DFT results

pristine p(2×2)-reconstructed Si(100) with buckled dimers, surface Si atom (bonded to 3 Si, and to C of the adsorbate; 0.2 Å below the adsorbate-free surface's top heavy atom; one of 2 alike) beside reacted InMe3 (split into CH3In (on Si) and 2 × CH3 (on Si)), surface coverage 0.85 nm⁻²
functional: r2SCAN+rVV10
remark: other products may be lower
d_min(Si–Si): 2.35 Å
length of the longest silicon–silicon bond: 2.41 Å
Si(surface)-C(adsorbate) bond distance: 1.89 Å